Simulation summary

[DFT (r2SCAN)] S-decorated Σ3 (111)[1-10] STGB of BCC Mo, interstitial, 2.91 solute atoms/nm²: nearest-neighbour S–Mo spacing (minimum) = 2.27 Å, q_Bader(S solute) = -1.18 e, grain boundary expansion relative to the clean boundary, measured along the boundary normal = 0.31 Å
[r²SCAN+rVV10] one Rh atom on free-standing pristine monolayer 1H-MoSe2 (remark: not checked against measurements): energy barrier for passing through the monolayer from the landing site = 1.99 eV
[harmonic transition-state theory on rev-vdW-DF2] elementary step CH3C(C)CHC(CH3)CHO* + O* → CH3C(C)CC(CH3)CHO* + OH* on Ru(10-11) (remark: this method missed its lab check on barriers): lg(kf/s⁻¹) at 200 °C, site-normalised, unit coverages = -4.6, lg(kf/s⁻¹) at 300 °C, site-normalised, unit coverages = -1.2, lg(kf/s⁻¹) at 400 °C, site-normalised, unit coverages = 1.1, 300 °C reverse rate constant per site at unit coverages, log10(k/s⁻¹) = 0.6
[hybrid DFT (HSE06)] N-decorated O vacancy near the interface of amorphous HfO2 on amorphous In2O3, within non-crystalline HfO2, 0.0 Å from interface no. 1 (remark: one site in one model; one charge is only metastable; this method missed its lab check): E(+1/0) − EV, with EV of amorphous In2O3 = 2.06 eV
[scalar-relativistic Hartree-Fock] an isolated pair of neutral Co and Ru atoms, lowest electronic state found, relative to the separate atoms (remark: not checked against measurements): interaction energy at a separation of 1.3 Å = 29.71 eV, interaction energy at a separation of 1.4 Å = 21.10 eV, interaction energy at a separation of 1.5 Å = 15.21 eV, interaction energy at a separation of 1.6 Å = 10.49 eV, interaction energy at a separation of 1.8 Å = 5.066 eV, interaction energy at a separation of 2 Å = 2.185 eV
[DFT (r2SCAN)] In-Ga-Zn oxide (amorphous, 1:3:2 metal atomic ratio), O atom (bonded to 3 Ga; 3.31 Å from the defect) at an O vacancy holding one H (charge +1; as H on metal; the missing O was bonded to 2 Ga and 1 Zn; nearest metals Ga at 1.7 Å, Zn at 1.9 Å, Ga at 2.1 Å, Ga at 2.9 Å and In at 3.5 Å) (remark: such values missed their lab check; a learned potential made the glass): ¹⁷O C_Q = 6.21 MHz, electric-field-gradient (EFG) asymmetry η = 0.64
[r²SCAN ΔSCF on r²SCAN+rVV10 geometries] pristine surface of amorphous InGaZnO4, F atom (in C5HF6O2; bonded to C; one of 6 alike) of reacted hexafluoroacetylacetone (enol) (split into C5HF6O2 (on In and Zn) and H (on O)), coverage 0.86 × 10¹⁴ cm⁻² (remark: not checked against measurements; one small patch, and a learned potential made the glass; other products may be lower): chemical shift ΔEb of the F 1s photoelectron line against C-bonded F (1.35 Å from its heavy-atom neighbour) in hexafluoroacetylacetone vapour = -0.66 eV, initial-state part of the F 1s shift (relative to F bonded to C in gaseous Hhfac, 1.35 Å from its heavy neighbour) = 0.43 eV, final-state (screening) part of the F 1s shift (relative to F bonded to C in gaseous Hhfac, 1.35 Å from its heavy neighbour) = -1.09 eV
[HSE06 on r²SCAN geometries] In-Ga-Zn oxide (amorphous, 2:1:3 metal atomic ratio), O atom (bonded to 2 In, 1 Ga and 1 Zn at 1.85 to 2.43 Å), defect-free quenched configuration #2 (remark: such values missed their lab check; a learned potential made the glass): ¹⁷O C_Q = 2.58 MHz
[r²SCAN+rVV10] α-cristobalite SiO2(101) with 4.9 single silanols per nm², reaction O-Hf(OMe)3* + H → O-Hf(OMe)2* + MeOH (ligand's removal by a hydrogen atom; following O-H* + Hf(OMe)4 → O-Hf(OMe)3* + MeOH; the grafted Hf is bonded to one O and one OH of the surface), 1.63 nm² cell: transition-state Bader charge of the reacting Hf atom = 2.55 e, transition-state Bader charge of the reacting O atom = -1.11 e, transition-state Bader charge of the reacting H atom = 0.03 e
[PBEsol ΔSCF on r²SCAN+rVV10 geometries] amorphous Si3N4 (NH2: 4.3 nm⁻², NH: 4.3 nm⁻²), surface N atom (bonded to 3 Si; 3.7 Å below the adsorbate-free surface's top heavy atom) beside intact adsorbed Ti(NMe2)4, coverage 0.86 × 10¹⁴ cm⁻² (remark: its lab check passed, but had no case like this; one small patch, and a learned potential made the glass; the surface is metastable, as it has a lower form; partly dissociated, with a bond stretched by over 18%; a bond of the surface opens): N 1s core ionization energy (relative to the vacuum level of the surface with no adsorbate, calibrated using one experimental peak) = 401.32 eV, N 1s chemical shift referenced to the substrate's own N 1s line = 0.16 eV
[HSE06 + transition-state theory with a kT/h prefactor] defect-free O site near the all-amorphous interface of SiO2 on InGaZnO4, 0.3 Å into the amorphous SiO2 from interface 1, total charge +1, reaction: O-H → H on another O, sought towards the channel's middle (remark: one path at one site in one model; not checked against measurements): log10 of the ZPE-corrected forward rate constant in s⁻¹ at 125 °C = 7.1, log10 of the ZPE-corrected forward rate constant in s⁻¹ at 400 °C = 9.7, log10 kr (s⁻¹, ZPE-corrected, T = 125 °C) = 1.0, log10 kr (s⁻¹, ZPE-corrected, T = 400 °C) = 6.1
[ωB97M-V/SMD//B3LYP-D4] first transition state (TS1) in the aqueous reaction of H2O with SiH2(OH)-GeH3 (SiGe model cluster, Si-Ge bond cleavage), 3 further explicit waters, in pure water, associative path; at this point: Si-O forms and 2 H transfers: Si-Ge Wiberg bond order (bond to the leaving group) = 0.65, q_IAO(central Si) = 1.12 e, q_IAO(leaving Ge) = -0.09 e, Wiberg bond index of the forming Si–O bond = 0.52